Computed values

Task: estimate the r2SCAN on r2SCAN+rVV10 geometries result for the reaction Si-O + HBr → Si-Br + H-O of one molecule with one Si-O bond in amorphous phase of SiO₂ (at one 1.63 Å bond picked for a low transition state, with the attacked Si bonded to 4 O, and the leaving O to 2 Si at an angle of 122° to the bond) (remark: barely checked against measurements; a learned potential made the glass; probably about 0.2 eV too low, to judge by coupled cluster on molecules).
Answer: ΔE‡ (relative to the separated gas molecule and glass) 1.02 eV and activation energy relative to the molecule's lowest-energy state next to the bond 1.24 eV